{"compound": "TiCu2Pt", "space_group": "P4/mmm, No. 123", "method": "DFT-r2SCAN", "net magnetization [μB/atom]": 0.27}
{"compound": "CdBi2", "space_group": "P-3m1, No. 164", "method": "PBEsol+D3", "average DOS within approximately ±0.2 eV of the Fermi level [states/eV per atom]": 0.465, "mean Fermi velocity ⟨v_F⟩ [10⁵ m/s]": 7.517}
{"compound": "AgSnTlS3", "space_group": "Cmcm, No. 63", "system": "(001) plane strained biaxially by -0.8%", "method": "DFT-PBEsol", "strain-induced change in total energy [meV per atom]": 0.600, "mean in-plane stress σ_∥ (positive = tensile) [GPa]": -0.382}
{"compound": "CoNi3Cu3", "space_group": "I4mm, No. 107", "method": "DFT-r2SCAN", "average DOS within approximately ±0.2 eV of the Fermi level [states/eV per atom]": 0.752, "near-E_F spin polarization [%]": -60.97, "maximum local spin moment [μB]": 1.893}
{"compound": "RbCaClBr2", "space_group": "Cmcm, No. 63", "method": "DFT-HSE06", "calculated band gap [eV]": 6.06}
{"compound": "FePt2Ni", "space_group": "P4/mmm, No. 123", "method": "DFT (LDA)", "atomic volume [Å³ per atom]": 12.9}
{"compound": "HfTi3CN2", "space_group": "P1, No. 1", "system": "-2.4% strain along the [100] axis, no transverse cell relaxation", "method": "DFT-r2SCAN", "average DOS within approximately ±0.4 eV of the Fermi level [states/eV per atom]": 0.323, "strain-induced change in total energy [meV per atom]": 8.769, "uniaxial tensile stress (negative in compression) [GPa]": -10.34}
{"compound": "Zr2SnC MAX phase", "method": "MACE-MPA-0 (machine-learned potential)", "elastic tensor component C44 [GPa]": 100.3, "Poisson's ratio (Voigt–Reuss–Hill average)": 0.250, "polycrystalline longitudinal sound velocity [km/s]": 6.249, "polycrystalline shear wave velocity [km/s]": 3.607, "elastic Debye temperature θ_D [K]": 455.4}